Computed values

- AgCrSe2 (R3m): r2SCAN+rVV10 formation enthalpy -0.57 eV per atom
- Na$_2$Tl$_2$SiO$_4$ (I-42m, No. 121): DFT (r2SCAN) magnetization M 0.00 Bohr magnetons per atom
- NaCuThTeS$_2$ (Cmcm, No. 63): hybrid DFT (HSE06) calculated E$_{gap}$ 1.98 eV
- Au$_2$HgAs$_2$ (Cmcm, No. 63): r2SCAN+rVV10 volume 24.1 Å³/atom